NbAs [I41md], +2.4% biaxial strain in the (100) plane by rev-vdW-DF2 -> lowest optical phonon at the zone centre (negative if imaginary) 137.0 cm⁻¹
MnNi7 [Fm-3m] by MACE-MPA-0 (machine-learned potential) -> lowest optical phonon at the zone centre (negative if imaginary) 124.8 cm⁻¹
LiAg3 [Pm-3m], cell parameters taken from PtAg3 by rVV10 -> lowest optical phonon at the zone centre (negative if imaginary) 95.78 cm⁻¹
La2CdCu [P4/mmm], cell parameters taken from La2AgCu by HSE06 -> lowest optical phonon at the zone centre (negative if imaginary) 77.23 cm⁻¹
SnZnTe2 [P3m1] by LDA -> lowest optical phonon at the zone centre (negative if imaginary) 14.16 cm⁻¹
Cd4SSeTe2 [R3m] by Stillinger-Weber (force field) -> lowest optical phonon at the zone centre (negative if imaginary) 41.76 cm⁻¹
Zn3SSeTe [Cm], applied [001]–[010] shear of +2.25% by PBEsol -> lowest optical phonon at the zone centre (negative if imaginary) 59.46 cm⁻¹
InSnBi [F-43m] by HSE06 -> lowest optical phonon at the zone centre (negative if imaginary) 69.66 cm⁻¹
LaMnAsO6 [P312], cell parameters taken from LaMnSbO6 by HSE06 -> lowest optical phonon at the zone centre (negative if imaginary) 99.47 cm⁻¹
Cd2Zn2SSe3 [R3m] by r2SCAN -> lowest optical phonon at the zone centre (negative if imaginary) 28.03 cm⁻¹
Sn3Pb3Si2 [P3m1], -0.5% equibiaxial strain in (0001) by r2SCAN -> lowest optical phonon at the zone centre (negative if imaginary) 19.72 cm⁻¹
Cu2ZnCl4 [P-42m], cell parameters taken from Cu2ZnBr4 by PBEsol -> lowest optical phonon at the zone centre (negative if imaginary) 46.01 cm⁻¹
Hg4SSe2Te [R3m], cell parameters taken from Cd4SSe2Te by r2SCAN -> lowest optical phonon at the zone centre (negative if imaginary) 13.07 cm⁻¹
Ga5PAs4 [I-4] by LDA -> lowest optical phonon at the zone centre (negative if imaginary) 93.66 cm⁻¹
Be3CdS3Se [R3m] by PBEsol -> lowest optical phonon at the zone centre (negative if imaginary) 44.38 cm⁻¹
CdHg5S2Se4 [P1], +1% biaxial strain in the (001) plane by PBEsol -> lowest optical phonon at the zone centre (negative if imaginary) 22.60 cm⁻¹
Cu2ZnSnS2Te2 [Fmm2], at 4 GPa by r2SCAN -> lowest optical phonon at the zone centre (negative if imaginary) 48.16 cm⁻¹
VReSb4 [Cm] by PET-OMAD-S (machine-learned potential) -> lowest optical phonon at the zone centre (negative if imaginary) 97.13 cm⁻¹
AlBN2 [R3m] by PBEsol -> lowest optical phonon at the zone centre (negative if imaginary) 153.2 cm⁻¹, mean lattice thermal conductivity at 300 K 44.85 W/(m K), lattice thermal conductivity across the c axis at 300 K 50.16 W/(m K), mean lattice thermal conductivity at 300 K with a single isotope of each element 45.62 W/(m K)
Cd5S2Te3 [I-4m2] by r2SCAN -> lowest optical phonon at the zone centre (negative if imaginary) 29.55 cm⁻¹, mean lattice thermal conductivity at 300 K 3.598 W/(m K), lattice thermal conductivity across the c axis at 300 K 4.057 W/(m K), mean lattice thermal conductivity at 300 K with a single isotope of each element 3.647 W/(m K)
NaCaScF6 [P3] by r2SCAN -> lowest optical phonon at the zone centre (negative if imaginary) 61.56 cm⁻¹
wurtzite-derived Zn3MoN4, -3% biaxial strain parallel to (001), zero out-of-plane strain by r2SCAN -> lowest optical phonon at the zone centre (negative if imaginary) 104.4 cm⁻¹, mean electronic relative permittivity 7.133, long-wavelength refractive index (mean over directions) 2.671
YTiB4 [P6/mmm] by HSE06 -> lowest optical phonon at the zone centre (negative if imaginary) 227.5 cm⁻¹
Ge2SeS2 [Cc] by PBEsol -> lowest optical phonon at the zone centre (negative if imaginary) 36.49 cm⁻¹, mean electronic relative permittivity 6.681, long-wavelength refractive index (mean over directions) 2.585
Zr2Mo3Ir [R-3m], applied [11-20]–[1-100] shear of +3% by r2SCAN -> lowest optical phonon at the zone centre (negative if imaginary) 108.4 cm⁻¹
SrZnSeO5 [C2/c] by PET-OMat-S (machine-learned potential) -> lowest optical phonon at the zone centre (negative if imaginary) 33.71 cm⁻¹
Li2BaI4 [C2/m] by LC-ωPBE -> lowest optical phonon at the zone centre (negative if imaginary) 22.04 cm⁻¹
CsSnFBr2 [P21/m], at 3 GPa by r2SCAN -> lowest optical phonon at the zone centre (negative if imaginary) 42.46 cm⁻¹
Nb4S5Se3 [P3m1] by GFN1-xTB (tight binding) -> lowest optical phonon at the zone centre (negative if imaginary) -40.41 cm⁻¹
GeC2O4 [C2/c] by rVV10 -> lowest optical phonon at the zone centre (negative if imaginary) 75.15 cm⁻¹
ZnAl2SnSb4 [I-42m] by r2SCAN -> lowest optical phonon at the zone centre (negative if imaginary) 59.73 cm⁻¹
MnCoZn4 [P4/mmm] by HSE06 (remark: doubtful) -> lowest optical phonon at the zone centre (negative if imaginary) 88.98 cm⁻¹